Calculated properties

## Hg<sub>2</sub>SO<sub>4</sub> (mercurous sulfate) [P2/c, No. 13]
r2SCAN+rVV10 results
theoretical energy band gap: 2.3 eV

## Sc<sub>2</sub>Li<sub>2</sub>SiS<sub>6</sub> [Cc, No. 9]
LMBJ results
remark: doubtful
hole eff. mass (directional harmonic avg.): 2.523 m0